Computed values

trigonal Pt<sub>2</sub>CdGa<sub>2</sub> in P-3m1 by rev-vdW-DF2 -> density of states N(E) averaged over approximately E<sub>F</sub> ± 0.2 eV 0.357 states/eV per atom